DFT results

| crystal | symmetry | theory | piezoelectric coefficient e$_{33}$ along the direction of its maximum [C/m²] | maximum longitudinal piezoelectric strain coefficient [pC/N] | maximum longitudinal piezoelectric voltage coefficient [mV m/N] | largest shear piezoelectric strain constant [pC/N] | hydrostatic piezoelectric strain constant [pC/N] | maximum electromechanical coupling coefficient k_t² [%] |
|---|---|---|---|---|---|---|---|---|
| CdBeS$_{2}$ | Pna2$_{1}$ | DFT-r2SCAN | 0.25 | 2.9 | 35.5 | 6.3 | 0.7 | 0.5 |